{"compound": "brownmillerite Ca₂Al₂O₅", "system": "at 8 GPa", "method": "HSE06+BSE", "n_BSE(589 nm)": 1.881}
{"compound": "IrPtCuAl₆", "space_group": "P4mm, #99", "method": "MACE-MPA-0 (machine-learned potential)", "bulk modulus B [GPa]": 125}
{"compound": "TaMoW₂Co₈", "space_group": "P3m1, #156", "method": "PET-OMat-S (machine-learned potential)", "average volume per atom [A^3/atom]": 12}
{"compound": "V₆Ni₃Pt", "space_group": "Amm2, #38", "system": "at 8 GPa", "method": "SevenNet-l3i5 (machine-learned potential)", "remark": "doubtful: it relaxed to a cell whose proportions differ from the given one's by over 8%", "average volume per atom [A^3/atom]": 12}
{"compound": "Pb₂NbIrO₆", "space_group": "Fm3̄m, #225", "method": "r2SCAN", "bulk modulus B [GPa]": 200}
{"compound": "Tl2ZnF4", "space_group": "I4/mmm", "method": "PBEsol", "strong optical absorption onset E_onset at 10 μm⁻¹ [eV]": 3.747, "R(589 nm) [%]": 12.27, "n(589 nm)": 2.078, "imaginary part of the refractive index at 589 nm": 0.000, "n(193 nm)": 1.962, "imaginary part of the refractive index at 193 nm": 1.121}
{"compound": "Sc₃CoPt₂", "space_group": "P4/mmm, #123", "method": "SCAN", "D(E) averaged from about 0.2 eV below to about 0.2 eV above E_F [states/eV per atom]": 0.388, "spin polarization ratio near the Fermi energy [%]": 29.57, "maximum local spin moment [μB]": 1.406}
{"compound": "Ca₂ScNbO₆", "space_group": "Fm3̄m, #225", "system": "on the lattice of Sr2ScNbO6", "method": "SCAN+rVV10", "calculated bandgap energy [eV]": 3.2}
{"compound": "W₃Ru₂Ni", "space_group": "P4/mmm, #123", "method": "r2SCAN+rVV10", "D(E) averaged from about 0.2 eV below to about 0.2 eV above E_F [states/eV per atom]": 0.872}
{"compound": "Ag₂Se₃", "space_group": "Immm, #71", "method": "r2SCAN", "density [g cm⁻³]": 6.630, "mean NN distance [Å]": 2.653, "cell parameter a [Å]": 2.941, "b lattice parameter [Å]": 8.508, "length of lattice vector c [Å]": 9.062, "d_avg (Se site to first-shell neighbours) [Å]": 2.742}
{"compound": "MoAu₅", "space_group": "P6̄2m, #189", "method": "PBEsol", "average volume per atom [A^3/atom]": 17}
{"compound": "Hf₆VSb₂", "space_group": "P6̄2m, #189", "system": "at 3 GPa", "method": "BEEF-vdW", "average volume per atom [A^3/atom]": 21}
{"compound": "Mo₄W₅", "space_group": "C2/m, #12", "system": "-1% biaxial strain in the (001) plane", "method": "EAM (force field)", "strain energy [meV/atom]": 5.246, "mean biaxial stress (tension positive) [GPa]": -5.340}
{"compound": "Au₃In₂", "space_group": "R3̄m, #166", "method": "HSE06", "remark": "doubtful: it includes the strain energy of another functional's geometry", "energy relative to the P3̄m1 phase [meV/atom]": 127.7}
{"compound": "Ca₃Nb₂O₈", "space_group": "R3̄m, #166", "method": "SG4", "average electron effective mass [m_e]": 0.47}
{"compound": "Th3P4-type La₃Te₄", "system": "+2% uniaxial strain along [110]", "method": "OFR2", "remark": "doubtful: the result may owe much to the strain of another method's geometry", "D(E) averaged from about 0.4 eV below to about 0.4 eV above E_F [states/eV per atom]": 0.831}